Computed values

Within HSE06, a F–Ge defect pair (F_i–Ge_Zr) in m-zirconia (charge-state-specific ground-state geometry) (remark: not checked against measurements) is found to have a formation energy change ΔE_form at the VBM for defect charge -1 and a -1.5% hydrostatic change in cell volume of -48 meV, a formation energy change ΔE_form at the VBM for defect charge -1 and a +1.5% hydrostatic change in cell volume of 52 meV, a strain-induced shift in formation energy under -2% in-plane biaxial strain on (001), q = -1, EF = E_VBM of -255 meV, a strain-induced shift in formation energy under +2% in-plane biaxial strain on (001), q = -1, EF = E_VBM of 222 meV, a change in defect formation energy at -1% strain under uniaxial stress along [100], charge state -1, Fermi level at the VBM of -99 meV and a change in defect formation energy at +1% strain under uniaxial stress along [100], charge state -1, Fermi level at the VBM of 105 meV.
Within transition-state theory on HSE06-D3(BJ)//r2SCAN+rVV10, the reaction O-H* + MoO2Cl2 → O-MoO2Cl* + HCl at a full inhibitor layer of butylphosphonic acid (bound by BuPO3H2 + OH* → PC4H10O3* + H2O; 0.7 per nm²) on SiOCH model surface of methylated a-SiO2 (2.8 Si-CH3/nm², 1.4 OH/nm²) (at a gas pressure of 10 Pa, in a 1.45 nm² simulation cell) (remark: not checked against measurements; an unconfirmed saddle; one patch of a glass that a learned potential made; the slab may have a lower form; with estimated vibrations) is found to have a common logarithm of the forward reaction rate coefficient (per second, from the adsorbed state) at 400 °C of 1.2.